Calculated properties

(1 3 3) Pd₇Fe₂ surface [No. 69] | RPBE | DFT-RPBE adsorption energy E_ads of O 0.39 eV